Computed values

Crystal & Symmetry & System & Functional & Result \\
\hline
IrCrTa₂ & #123 & biaxially strained by -1.2% in the (001) plane & HSE & min. optical phonon freq. at Γ (imag. as negative) 113.1 cm-1 \\
Au₂Cs₃Br & #71 & - & HSE & min. optical phonon freq. at Γ (imag. as negative) 26.34 cm-1 \\
Sr2Ni2Si5Ge & Amm2 & at 2 GPa & GGA-PBEsol & min. optical phonon freq. at Γ (imag. as negative) 112.1 cm-1 \\
CuC2N2Se2 & P-1 & - & r²SCAN+D3(BJ) & min. optical phonon freq. at Γ (imag. as negative) 48.10 cm-1 \\
L12 Pt₃Hf & - & - & LDA & min. optical phonon freq. at Γ (imag. as negative) 118.9 cm-1 \\
CuAgF₆ & #149 & shear strain of +2.4% between the [112̄0] and [11̄00] directions & GGA-PBEsol & min. optical phonon freq. at Γ (imag. as negative) 131.7 cm-1 \\
ordered KTe₀.₅S₁.₅ & #9 & - & GGA-PBEsol & min. optical phonon freq. at Γ (imag. as negative) 52.26 cm-1; mean clamped-ion dielectric constant 4.309; orientationally averaged refractive index in the long-wavelength limit 2.076 \\
Pd₂Pt & #164 & biaxially strained by +3% in the (0001) plane & HSE12s & min. optical phonon freq. at Γ (imag. as negative) 90.89 cm-1 \\